Calculated properties

- BeZnO2 (P3m1): PBE mean atomic volume 10 Å3/atom
- Pb3S4Zn (#166): PBE+D3 mean atomic volume 24 Å3/atom
- ordered HgS0.5Se0.5 (#156): PBEsol mean atomic volume 27 Å3/atom
- CoO4Pt2Zn (#10): PBEsol mean atomic volume 11 Å3/atom